1. WNi2Al [P4/mmm]: DFT-r2SCAN cell volume per atom 12.3 Å^3/atom
2. Al2AsSb [P-4m2], -1.2% biaxial strain in the (001) plane: DFT-PBEsol cell volume per atom 25.7 Å^3/atom
3. CdHgZn2Te4 [Cm], -1% uniaxial strain along [100]: PET-OMat-S (machine-learned potential) cell volume per atom 32.7 Å^3/atom
4. CrTiCN [R3m], pressure: 7.5 GPa: optB88-vdW (remark: doubtful) cell volume per atom 9.0 Å^3/atom